r2SCAN predicts that zirconium nitride (space group P63/mmc) (spin-orbit: if heavy) has a resistivity at 300 K of a square wire 8 nm wide in r2SCAN, with any correction for spin-orbit coupling of 29.2 μΩ cm.
r2SCAN predicts that NiZnAl4 (space group P4/nbm) (spin-orbit: if heavy) has a resistivity at 300 K of a square wire 8 nm wide in r2SCAN, with any correction for spin-orbit coupling of 20.3 μΩ cm.